DFT results

| crystal | system | functional | remark | E$_{rem}$, lowest value among the sites found, any ligands sourced from the surface [eV] |
|---|---|---|---|---|
| rearranged bare monoclinic HfO$_{2}$(001) after replacement of 5.7 O/nm² with 2 Cl each | removal of one surface atom as HfCl4(g), in-plane supercell area: 1.05 nm2 | RPBE//r2SCAN+rVV10 | not checked against measurements; a rebuilt layer, which a real surface needn't reach; an upper bound | 0.67 |
| copper (110) surface, bare before adsorption, with 2.8 × 10¹⁴ Br atoms/cm² adsorbed | removal of one surface atom as CuBr(g), in-plane supercell area: 0.72 nm2 | rev-vdW-DF2//r2SCAN+rVV10 | not checked against measurements; an upper bound | 3.76 |
| initially clean GaAs(110) after adsorption of 4.4 Cl atoms per nm² | removal of one surface atom as GaCl(g), in-plane supercell area: 1.35 nm2 | RPBE//r2SCAN+rVV10 | not checked against measurements; a rebuilt layer, which a real surface needn't reach; an upper bound | 1.92 |
| β-Si$_{3}$N$_{4}$(0001) slab functionalized with F (6.0 nm⁻²) and NH (6.0 nm⁻²), with HF subsequently adsorbed at 5.3 nm⁻² | removal of one surface atom as SiF4(g), in-plane supercell area: 1.50 nm2 | rev-vdW-DF2//r2SCAN+rVV10 | not checked against measurements; a rebuilt layer, which a real surface needn't reach; an upper bound | 3.18 |
| initially bare Ge(100), with buckled dimers (p(2×2)), after adsorbing 6.3 HCl per nm² | removal of one surface atom as GeHCl2(g), 1.28 nm² cell | r2SCAN+rVV10 | not checked against measurements; a rebuilt layer, which a real surface needn't reach; an upper bound | 2.57 |
| initially bare GaN(10$\bar{1}$0) surface at HF coverage of 6.1 nm⁻² | removal of one surface atom as NH3(g), in-plane supercell area: 0.99 nm2 | r2SCAN+rVV10 | not checked against measurements; an upper bound | 5.77 |
| fluorinated monoclinic ZrO$_{2}$($\bar{1}$11) (restructured, F-bearing) after a surface uptake of 1.5 HF nm⁻² | removal of one surface atom as ZrF4(g), in-plane supercell area: 1.33 nm2 | HSE06//r2SCAN+rVV10 | not checked against measurements; an upper bound | 1.70 |
| initially bare wurtzite ZnO(10$\bar{1}$0) slab with 1.5 adsorbed HBr per nm² | removal of one surface atom as H2O(g), in-plane supercell area: 1.34 nm2 | RPBE//r2SCAN+rVV10 | not checked against measurements; an upper bound | 2.85 |
| initially bare Al(111), after adsorbing 10.9 I per nm² | removal of one surface atom as AlI(g), 0.83 nm² cell | RPBE//r2SCAN+rVV10 | not checked against measurements; a rebuilt layer, which a real surface needn't reach; an upper bound | 0.42 |
| Si(100)-(2×1) slab, one OH plus one H per dimer, every OH on the same row side | removal of one surface atom as SiH(g), in-plane supercell area: 1.18 nm2 | HSE06//r2SCAN+rVV10 | not checked against measurements; an upper bound | 6.82 |
| initially bare TiN(100), after replacing 11.2 N per nm² by O | removal of one surface atom as Ti(g), 0.71 nm² cell | r2SCAN+rVV10 | not checked against measurements; an upper bound; r2SCAN+rVV10's magnetism here may be an artefact; the slab may be too thin | 4.92 |
| initially bare MgO(100) surface at HBr coverage of 2.8 nm⁻² | removal of one surface atom as H2O(g), in-plane supercell area: 1.41 nm2 | r2SCAN+rVV10 | not checked against measurements; a rebuilt layer, which a real surface needn't reach; an upper bound | 2.05 |
| F-substituted rutile TiO$_{2}$(110) (initially bare, 1.7 O/nm² replaced, 2 F per O) | removal of one surface atom as TiF4(g), in-plane supercell area: 1.15 nm2 | RPBE//r2SCAN+rVV10 | not checked against measurements; a rebuilt layer, which a real surface needn't reach; an upper bound; sensitive to the slab's thickness | 3.06 |
| (110) face of Mo carrying half a monolayer of O adatoms in threefold hollows with 2×1 periodicity, following adsorptive uptake of 14.3 Cl per nm² | removal of one surface atom as MoO2Cl2(g), in-plane supercell area: 1.12 nm2 | r2SCAN+rVV10 | not checked against measurements; a rebuilt layer, which a real surface needn't reach; an upper bound | 3.08 |
| platinum (111) surface, bare before adsorption, with 11.2 × 10¹⁴ I atoms/cm² adsorbed | removal of one surface atom as PtI2(g), in-plane supercell area: 0.80 nm2 | r2SCAN+rVV10 | not checked against measurements; a rebuilt layer, which a real surface needn't reach; an upper bound | 3.95 |
| initially clean NiAl(110) after adsorption of 26.0 F atoms per nm² | removal of one surface atom as NiF2(g), in-plane supercell area: 0.92 nm2 | rev-vdW-DF2//r2SCAN+rVV10 | not checked against measurements; a rebuilt layer, which a real surface needn't reach; an upper bound | 6.83 |